Simulation summary

Calculations on a metal with a share of the trapped electrons at an O vacancy holding one H (charge -1; with two electrons trapped on metals) in amorphous Ga-Zn-O with Ga:Zn = 1:1 with HSE06 ΔSCF on r2SCAN geometries (remark: not checked against measurements; a learned potential made the glass; some sites include a lasting rearrangement of the glass) yield a 1σ spread of the Ga 2p core-level binding-energy shift over 29 sites where that atom is Ga of 0.30 eV.

With r2SCAN ΔSCF, we obtain for the nearest metal to an H on metal at an O vacancy holding one H (charge -1; with two electrons trapped on metals) in amorphous Ga-Zn-O with Ga:Zn = 2:1 (remark: not checked against measurements; a learned potential made the glass; some sites may ionize in a larger cell; some sites include a lasting rearrangement of the glass) a 1σ spread of the Ga 2p core-level binding-energy shift over 20 sites where that atom is Ga of 0.36 eV.

With HSE06 ΔSCF on r2SCAN geometries, we obtain for the nearest metal to an H on metal at interstitial H (charge -1) in amorphous In-Ga-O with In:Ga = 3:1 (remark: not checked against measurements; a learned potential made the glass; some sites include a lasting rearrangement of the glass; most sites probably have a lower form) a 1σ spread of the Ga 2p core-level binding-energy shift over 8 sites where that atom is Ga of 0.22 eV.

With r2SCAN ΔSCF, we obtain for the nearest metal to an H on metal at an O vacancy holding one H (charge +1) in amorphous mixed oxide of indium, gallium and zinc in the atomic proportions 3:1:1 (remark: not checked against measurements; a learned potential made the glass; some sites include a lasting rearrangement of the glass) a 1σ spread of the Ga 2p core-level binding-energy shift over 8 sites where that atom is Ga of 0.32 eV and a 1σ spread of the In 3d core-level binding-energy shift over 10 sites where that atom is In of 0.18 eV.

With LAK ΔSCF on r2SCAN geometries, we obtain for a metal with a share of the trapped electrons at an O vacancy holding one H (charge -1; with two electrons trapped on metals) in amorphous mixed oxide of indium, gallium and zinc in the atomic proportions 1:1:4 (remark: not checked against measurements; a learned potential made the glass; some sites may ionize in a larger cell; some sites include a lasting rearrangement of the glass; most sites are probably less stable than at charge +1) a 1σ spread of the Ga 2p core-level binding-energy shift over 7 sites where that atom is Ga of 0.49 eV.